## Gd<sub>4</sub>Ti<sub>3</sub>O<sub>12</sub> [R-3, #148]
PBE+U results
E<sub>f</sub>: -3.71 eV per atom

## Sn<sub>3</sub>GeSi [R3m, #160], (0001) in-plane biaxial strain of -1%
GGA-PBE results
half-trace of the in-plane stress tensor (compression negative): -0.999 GPa

## InAlPSb [Pmm2, #25]
revPBE+D3(BJ) results
calculated minimum vertical band gap: 0.383 eV

## AlB<sub>2</sub>Sb<sub>3</sub> [Cmcm, #63]
rev-vdW-DF2 results
E<sub>f</sub>: 0.79 eV per atom

## HfGeSiN<sub>4</sub> [Pm, #6]
MACE-MPA-0 (machine-learned potential) results
lowest optical phonon frequency at Γ (imaginary shown as negative): 56.58 cm⁻¹

## ZrTiO4 [Cmmm], -2.4% biaxial strain in the (100) plane
rigid-ion Morse (force field) results
strain energy: 21.48 meV per atom
half-trace of the in-plane stress tensor (compression negative): -12.89 GPa

## SrCaCu<sub>2</sub>Se<sub>4</sub> [P4/mmm, #123], (100) in-plane biaxial strain of -1.5%
MACE-MPA-0 (machine-learned potential) results
mean atomic volume: 23.7 Å3/atom

## VOCl, free-standing 2D crystal, biaxial strain ε<sub>∥</sub> = +2.4%
GGA-PBEsol results
remark: doubtful
strain energy: 11.27 meV per atom

## ZrSe<sub>2</sub>, free-standing 2D crystal, uniaxially strained by +2.4% along a shortest lattice vector
MACE-MPA-0 (machine-learned potential) results
remark: without LO-TO splitting
maximum zone-center phonon frequency (no LO-TO splitting): 231 cm⁻¹

## In<sub>3</sub>GaAl<sub>2</sub>N<sub>6</sub> [P3m1, #156], uniaxial [1-100] strain of -0.75%
rev-vdW-DF2 results
calculated minimum vertical band gap: 0.336 eV

## WMo<sub>4</sub> [I4/m, #87], (100) in-plane biaxial strain of +0.5%
EAM (force field) results
strain energy: 1.207 meV per atom
half-trace of the in-plane stress tensor (compression negative): 2.434 GPa

## spinel CuCo<sub>2</sub>S<sub>4</sub>, (001) in-plane biaxial strain of -0.8%
GGA-PBEsol results
DOS near E<sub>F</sub> (about ±0.4 eV): 0.502 states/eV per atom

## Cu2STe [P3m1]
r²SCAN results
DOS near E<sub>F</sub> (about ±0.2 eV): 0.716 states/eV per atom

## In4N3F3 [C2]
GGA-PBE results
mean atomic volume: 14.9 Å3/atom

## Ni<sub>2</sub>OS [P3m1, #156]
MACE-MPA-0 (machine-learned potential) results
bulk modulus B<sub>0</sub>: 62 GPa

## K3MoF6 [Fm-3m], at 15 GPa
HSE06@PBE results
net spin moment: 0.30 μB per atom

## HfZrTi<sub>2</sub>O<sub>8</sub> [C222, #21], (001) in-plane biaxial strain of -0.75%
PBEsol+U results
mean atomic volume: 12.7 Å3/atom

## In<sub>2</sub>GaAs<sub>3</sub> [Imm2, #44]
WC results
mean atomic volume: 26.3 Å3/atom

## GaN [P6<sub>3</sub>/mmc, #194], optimized from the NiAs prototype
GGA-PBE results
energy relative to wurtzite: 608.0 meV per atom

## Sc<sub>3</sub>YAl<sub>2</sub>N<sub>6</sub> [Pmm2, #25]
MACE-MPA-0 (machine-learned potential) results
lowest optical phonon frequency at Γ (imaginary shown as negative): -196.6 cm⁻¹

## Sn<sub>3</sub>GeSi<sub>2</sub>N<sub>8</sub> [Pm, #6]
GGA-PBEsol results
electron effective mass m*: 0.24 mₑ

## In<sub>3</sub>GaSe<sub>3</sub>S, free-standing 2D crystal, biaxial strain ε<sub>∥</sub> = -0.75%
HSE06@PBE results
calculated minimum vertical band gap: 2.673 eV

## TiSi2O6 [C222], -0.8% uniaxial strain along [010]
rigid-ion Morse (force field) results
mean atomic volume: 15.5 Å3/atom

## PdAu<sub>2</sub>In<sub>3</sub> [R3m, #160]
GGA-PBEsol results
remark: doubtful: it includes the strain energy of another functional's geometry
E<sub>f</sub>: -0.20 eV per atom